Crystal; Space group; System; Method; Film refractive index at 193 nm; Thin-film extinction coefficient (k) at λ = 193 nm
beta-MnB; -; gap: HSE06, wavelength: 193, period: 100, width: 30, height: 150; r²SCAN, with independent particles; 1.92; 2.00
Ba₂Zn₂As₃; C2/m; gap: own, wavelength: 193, period: 100, width: 30, height: 150; r²SCAN, with independent particles; 1.27; 2.00
Pr6OsO12; R-3; gap: own, wavelength: 193, period: 100, width: 30, height: 150; r²SCAN with the gap of VASP's r²SCAN, with independent particles; 2.56; 0.84
Sc₄Ag₃Zn; P4/mmm; gap: HSE06, wavelength: 193, period: 100, width: 30, height: 150; PBEsol, with independent particles; 1.71; 2.48
half-Heusler TiPtSn; F4̄3m; gap: own, wavelength: 193, period: 100, width: 30, height: 150; r²SCAN, with independent particles; 1.23; 2.58
BaGeS₃; P2₁/c; gap: G0W0, wavelength: 193, period: 100, width: 30, height: 150; r²SCAN with the gap of G0W0@r²SCAN, with independent particles; 2.86; 0.83
Bi₂Te; P3̄m1; gap: HSE06, wavelength: 193, period: 100, width: 30, height: 150; r²SCAN, with independent particles; 1.28; 1.15
fluorite-type CoSi₂; Fm3̄m; gap: HSE06, wavelength: 193, period: 100, width: 30, height: 150; PBEsol, with independent particles; 2.28; 3.45
Li₂PbGeS₄; I4̄2m; gap: HSE06, wavelength: 193, period: 100, width: 30, height: 225; r²SCAN+rVV10 with the gap of HSE06, with independent particles; 2.32; 1.36
In4GeSb2Te; I-42m; gap: G0W0, wavelength: 193, period: 100, width: 30, height: 150; r²SCAN+rVV10 with the gap of G0W0@r²SCAN, with independent particles; 0.90; 2.17
Zr3ON; R-3; gap: HSE06, wavelength: 193, period: 100, width: 30, height: 150; r²SCAN, with independent particles; 1.65; 1.71
Ga2VO4; P4122; gap: HSE06, wavelength: 193, period: 100, width: 30, height: 150; r²SCAN+U with the gap of HSE06, with independent particles; 2.09; 0.31
Sb2TeI; R-3m; gap: own, wavelength: 193, period: 100, width: 30, height: 150; r²SCAN+rVV10, with independent particles; 0.93; 1.48
vaterite-type ErBO₃; C2/c; gap: HSE06, wavelength: 193, period: 100, width: 30, height: 118; r²SCAN with the gap of HSE06, with independent particles; 2.00; 0.00
CuAsO4; Cmcm; gap: HSE06, wavelength: 193, period: 100, width: 30, height: 150; r²SCAN, with independent particles; 1.80; 0.57
pseudowollastonite-type BaGeO₃; -; gap: G0W0, wavelength: 193, period: 100, width: 30, height: 150; r²SCAN with the gap of G0W0@r²SCAN, with independent particles; 1.89; 0.00